Computed values

According to r2SCAN molecular dynamics, the recoil ejection of HfF from the surface of amorphous HfO2 with 6.7 OH per nm², then modified (OH replaced by F: 5.0 per nm²) (kick along the outward normal to the group HfF as a whole, which has 3 Hf-O and 2 Hf-F bonds to the surface and whose Hf lies 1.91 Å below the highest atom, 1.19 nm² cell at 0 K, one trajectory after a recoil of 17.33 eV, the departing fragment being the kicked atoms with any ligands that hung on them, less any that have broken away) (remark: a learned potential made the glass) has a magnetic moment within the departing fragment's atomic spheres at 170.8 fs of 0.00 μB and a magnetic moment within the departing fragment's atomic spheres at 218.8 fs of 0.01 μB.